How well do first-principles methods describe Li2SrSiO4 (P3121)?

Lattice constant a. Calculations give 5.012 Å with DFT (PBEsol). Experiment gives 5.023 Å.

Lattice constant c. Calculations give 12.42 Å with DFT (PBEsol). Experiment gives 12.457 Å.